{"compound": "Y4AlGaSn4", "space_group": "Pmmm", "system": "1 + 1 superlattice", "method": "r2SCAN+D3(BJ)", "density of states within about 0.4 eV of the Fermi level [states/eV per atom]": 0.441}